Calculated properties

iPrOH adsorbed on bare Ni(111), coverage 1.20 per nm², intact / r2SCAN+rVV10 / shortest interfacial O-Ni bond, adsorbate O to substrate Ni 2.09 Å / largest Δr(C–O) upon adsorption 0.030 Å